formula; case; method; lowest Hirshfeld spin population on one acetato ligand; highest Hirshfeld spin population on one acetato ligand
gaseous RhH(OAc)2⁻; doublet, anion of: bis(acetato)hydridorhodium; ωB97X-D3(BJ); 0.01; 0.04